Simulation summary

Task: estimate the r²SCAN result for Li substituting for Mn in MnN [I4/mmm] (1 in 16).
Answer: density of states within about 0.4 eV of the Fermi level 0.272 states/eV per atom, spin polarisation near the Fermi level 1.55 %, net spin moment of the cell 4.178 μB and largest spin moment on one atom 3.423 μB

Q: What does SOGGA give for Ga-site Ge (site 1 of 3) in Fe1 Ga1 [R-3m, #166] (substituted fraction x = 1/13)?
A: The density of states within about 0.4 eV of the Fermi level is 0.763 states/eV per atom, the spin polarisation near the Fermi level is -33.77 %, the net spin moment of the cell is 22.99 μB and the largest spin moment on one atom is 2.053 μB.

Task: estimate the HSE result for a neutral Ga-on-Cr antisite in Cr4NiGaS8 [I-4m2] (28-atom cell) (remark: doubtful).
Answer: net spin moment of the cell 19 μB and largest spin moment on one atom 3.085 μB

Q: What does EV93 give for strontium peroxide(100) surface [Cmcm, #63] (t_film = 5.2 Å)?
A: The ionization energy is 3.4 eV.

Task: estimate the HSE result for Ge2 Hf1 Rh3(10-10) surface [P63/mmc, #194] (t_film = 3.7 Å).
Answer: calculated band gap 0.0 eV

Task: estimate the r²SCAN result for Nb-site Te in T-yttrium niobate (with 25% tellurium) (remark: doubtful: the cells may differ in a second way, such as a distortion that only some of them made, so their differences needn't come from the stated change).
Answer: largest spin moment on one atom 0.195 μB

Q: What does r2SCAN+SOC give for Ga1 Rh1 Ru1 Zr1(110) surface [F-43m, #216] (t_film = 8.8 Å)?
A: The work function is 4.1 eV.

Q: What does rev-vdW-DF2 give for a neutral S interstitial in ordered MoS1.2Se0.8 [Cm, #8] (30-site supercell, all Δμ = 0 relative to the elemental phases) (remark: doubtful: it includes the strain energy of another functional's geometry)?
A: The formation energy is 3.2 eV.

Q: What does r²SCAN give for Ta-site Re in trirutile magnesium tantalate (substituted fraction x = 1/8) (remark: doubtful)?
A: The largest spin moment on one atom is 1.101 μB.

Task: estimate the HSE result for ordered K0.5Li0.5Br(010) surface [Cmcm, #63] (t_film = 14.5 Å).
Answer: surface energy 0.2 J/m2

Q: What does HSE give for the (11-20) surface of BaBePH [P3m1] (13.9 Å film)?
A: The calculated band gap is 2.1 eV.

Task: estimate the GGA-PBEsol result for Se-site S in Cs1 Cu1 Se2 Zn1 [Cmme, #67] (with 6.25% sulfur) (remark: doubtful: the cells may differ in a second way, such as a distortion that only some of them made, so their differences needn't come from the stated change).
Answer: calculated widest gap near the Fermi level 1.874 eV and calculated gap between filled and empty levels 1.874 eV

Task: estimate the HSE result for Te-site S in Cs1 La1 Te2 [R-3m, #166] (substituted fraction x = 1/14).
Answer: calculated widest gap near the Fermi level 2.412 eV and calculated gap between filled and empty levels 2.412 eV

Task: estimate the HSE result for Se-site Sb (next to 6 Ge) in Ge5 Se2 Sn2 Te5 [Cm, #8] (substituted fraction x = 1/6) (remark: doubtful: it includes the strain energy of another functional's geometry).
Answer: substitution energy 1.0 eV

Task: estimate the HSE result for a neutral Pb-on-Zr antisite (7-fold site) in As1 Pb3 Zr5 [P63/mcm, #193] (supercell of 36 atoms).
Answer: density of states within about 0.4 eV of the Fermi level 0.420 states/eV per atom

Q: What does SevenNet-l3i5 (machine-learned potential) give for La1 O4 Sr1 [C2/m, #12]?
A: The volume is 17 Å³/atom.